Simulation summary

crystal	space group	case	functional	remark	electron band mass [m_0]	measured
C6H12O6Re2S2	P-1	at 4 GPa	r2SCAN+rVV10	doubtful	2.35	-
AlFeLa2O6	C2/m	+3% isotropic strain within the (001) plane	DFT-PBEsol	doubtful	2.27	-
In2O3	Cmc21	+1.5% biaxial strain in the (001) plane	DFT-PBEsol	-	0.27	unstrained In2O3 (cubic, Ia-3): electron mass = 0.3 m_e
AuKPRb	P21/m	-	DFT (LDA)	-	0.32	-
C4Cl6Ge2O4Ru	P21/c	at 3 GPa	rVV10	doubtful	3.23	-
ordered In0.6Al0.3Ga0.1P	Pm	-4.5% isotropic strain within the (100) plane	DFT-r2SCAN	-	0.38	-
ordered Cd0.5Mg0.5O	I-42d	-	MS1	-	0.27	-
ordered BeS0.5Se0.5	I-42d	-	GLLB-SC	doubtful	0.36	-
PbGeSi4N8	I-4	-	DFT-PBEsol	-	0.40	-
Au2BiCs4P	Amm2	-	rSCAN	doubtful	0.51	-
ordered RbMg0.5Cd0.5F3	Fm-3m	-2% isotropic strain within the (001) plane	DFT-PBEsol	-	0.51	-
C10H6Tl2F4N4	C2/m	at 3 GPa	DFT (LDA)	-	1.42	-
Se2W	P-6m2	+1.8% shear, axes [11-20] and [1-100]	GFN1-xTB (tight binding)	doubtful	0.63	-
Br6C6	P21/c	-1.5% isotropic strain within the (100) plane	r2SCAN+D3(BJ)-ATM+SOC	-	0.66	-
InK2O4Sc	P-6m2	(0001) plane strained biaxially by +2%, remaining dimensions unchanged	DFT-HSE06	doubtful: the k-points may have missed a band edge, or a crossing of bands	0.50	-
AlBGaSb3	Cc	71% unlike-species pairs, P1 ordering	DFT-HSE06	-	0.27	-
oxammite (C2H10N2O5)	-	-	r2SCAN+D3(BJ)	-	1.79	-
GaPO4	P6222	-	DFT-HSE06	-	0.49	-
HfSSe5Zr2	P3m1	-	r2SCAN+D3(BJ)	-	0.55	-
Al2RuTi	F-43m	+0.75% isotropic strain within the (111) plane	GLLB-SC	doubtful	0.48	-
wolframite-type InO4V	P2/c	-	mBJ	doubtful	4.31	-
As5B6Sb	Pm	-	TASK	doubtful	0.28	-
C26H8F4N4S2	P21/c	at 1.5 GPa	HSE06+D3	doubtful	1.59	-
B2MgO4	I4/m	-	DFT (LDA)	-	0.64	-